Simulation summary

HfVAu4 (P4/mmm), (110) surface, 7.4 Å film by DFT (r2SCAN) → magnetic moment 0.40 μB per atom